First-principles data

formula & case & functional & remark & isotropic C-13 hyperfine coupling of the atom with the most spin (charge state +1) [MHz] \\
\hline
C on Si's site near the interface of SiO2 on 4H-SiC(1-100) & 0.3 Å into the 4H-SiC from interface 2, at a site bonded to 3 C + 1 O & DFT-HSE06 & one site in one model; this method missed its lab check & 92.5 \\